DFT results

According to HSE06 hybrid DFT, Co₅Te₆ in No. 148 has an electronic density of states near the Fermi level (within about 0.4 eV) of 0.399 states/eV per atom.

At the SevenNet-0 (machine-learned potential) level, Co3Ag2Al in C2/m shows a compression modulus of 144 GPa.

At the DFT (PBEsol) level, rubidium hexaiodopalladate in No. 87 (remark: doubtful: it relaxed to a cell whose proportions differ from the given one's by over 8%) shows a calculated lowest direct bandgap of 0.511 eV.

According to r2SCAN meta-GGA, BaHCl₂ in No. 10 (remark: doubtful) has a harmonic mean of the directional hole effective masses of 1.395 m₀.

At the TM level, ZrMgNa₂Se₄ in No. 10 shows a harmonic mean of the directional hole effective masses of 0.443 m₀.

According to r2SCAN meta-GGA, a neutral Va_Au center in In₂AuPd₅ in No. 139 (vs. pure elements, 32 atoms/cell) has a ΔE_f of 1.26 eV.

At the PET-MAD-S 1.6 (machine-learned potential) level, YPo in No. 225 shows a formation energy of -1.08 eV/atom.

According to r2SCAN meta-GGA, bismuth oxide (010) in No. 60 (film 7.8 angstroms in thickness) has a calculated band gap of 2.97 eV. In the lab, bulk Bi2O3 (phase not stated) shows a band gap of 2.8 eV (300 K, direct).

According to PET-OMat-S (machine-learned potential), GaFe₄V₃ in No. 47 has a G_H of 73.60 GPa, an aggregate Young's modulus Y (VRH) of 195.2 GPa, a ν_H of 0.326, a longitudinal wave velocity of the polycrystalline aggregate of 6.043 km/s, a transverse elastic wave velocity in the polycrystal of 3.068 km/s and a Debye temperature derived from elastic moduli of 449.2 K.

At the vdW-DF2 level, a Mn_Fe center (next to 4 Fe and 4 Si) in gupeiite (triiron silicide) (16.7% Mn doping) shows an electronic density of states near the Fermi level (within about 0.4 eV) of 0.959 states/eV per atom, a spin polarization around the Fermi energy of 34.75 %, a total magnetization of the cell of 6.835 μB and a largest atomic spin magnetic moment of 2.234 μB.

According to MS1, ordered TlOCl₀.₅Br₀.₅ in No. 25 has a calculated lowest direct bandgap of 1.169 eV.

At the r2SCAN+D3(BJ)-ATM level, a freestanding sheet of zirconium diiodide shows an electron affinity of 3.78 eV.